compound; system; functional; remark; result
β-Si3N4(0001) slab terminated by 6.0 NH2 and 6.0 NH per square nanometer of surface; "N atom (in C4H12HfN2; bonded to 2 C and Hf; one of 2 alike) of the adsorbed product of the step N-H* + N-Hf(NMe2)3* → (N)2Hf(NMe2)2* + HNMe2 (earlier: Hf(NMe2)4 binds at N-H and loses NMe2 as HNMe2), coverage 0.67 × 10¹⁴ cm⁻²"; PBEsol ΔSCF on r2SCAN+rVV10 geometries; "its lab check passed, but had no case like this; the product may have lower forms"; "BE(N 1s) relative to E_vac of the surface prior to adsorption (single-line experimental calibration) 401.80 eV; nitrogen 1s core-electron binding energy shift (ΔCEBE) from the same level in the substrate 1.25 eV"
low-cristobalite SiO2 (101) facet terminated by single silanols at 4.9/nm²; "N atom (in C7H19HfN2O; bonded to 2 C and Hf; one of 2 alike) of the adsorbed product of the step O-Hf(NEtMe)3* + MeOH → O-Hf(NEtMe)2(OMe)* + HNEtMe (earlier: Hf(NEtMe)4 binds at O-H and loses NEtMe as HNEtMe), coverage 0.61 × 10¹⁴ cm⁻²"; PBEsol ΔSCF on r2SCAN+rVV10 geometries; "its lab check passed, but had no case like this; the product may have lower forms"; BE(N 1s) relative to E_vac of the surface prior to adsorption (single-line experimental calibration) 402.80 eV